| Compound | System | Method | Remark | a$_{iso}$(⁹¹Zr) [MHz] |
|---|---|---|---|---|
| monoclinic O$_2$Zr | Mg–Si defect pair (Mg$_{\mathrm{Zr}}$–Si$_{\mathrm{Zr}}$), charge -1, spin 1/2, about C1 symmetry, nucleus: Zr with 7 O at 2.09 to 2.19 Å, 2.09 Å from the atom with the most spin | PBEsol on HSE06 geometries | this charge is never the stable one; the isotropic part is numerically unsure by about 3 MHz; the isotropic part lacks core polarization | 10.8 |